formula	space group	case	method	remark	pressure derivative of the migration barrier, dE_m/dP [Å^3]	dE_m/dε for in-plane biaxial strain, (001) plane (ε > 0 in tension) [meV/%]	min. dE_m/dε over orientations (uniaxial stress ∥ [100], tensile ε > 0) [meV/%]	max. dE_m/dε over orientations (uniaxial stress ∥ [100], tensile ε > 0) [meV/%]
hexagonal La2O3	P-3m1	N migration by the vacancy mechanism, path: the lowest for long-range travel within one plane, on O's site, paired with a vacancy of O, charge -1	r²SCAN	a rival form or path lies close; not checked against measurements	3.8	25	-3	16